Simulation summary

Σ33 (118)[1-10] symmetric tilt grain boundary in bcc Ta by r2SCAN → shortest Ta-Ta distance 2.58 Å